Calculated properties

Crystal  Symmetry  Method  Result
tetragonal MgGa<sub>2</sub>Al<sub>2</sub>  #139  MACE-MPA-0 (machine-learned potential)  V/N 18.9 A^3/atom
trigonal Ga<sub>2</sub>AlP<sub>3</sub>  #156  PET-MAD-S 1.6+D3(BJ) (machine-learned potential)  V/N 20.0 A^3/atom
Hf2ZrWN4  Pmm2  BLYP  theoretical band-gap energy 0.00 eV
ScIn6GaN8  P3m1  r2SCAN  lattice parameter a 3.499 angstrom; c-axis length 22.52 angstrom; crystallographic density D<sub>x</sub> 6.370 g/cc; average nearest-neighbor distance 2.106 angstrom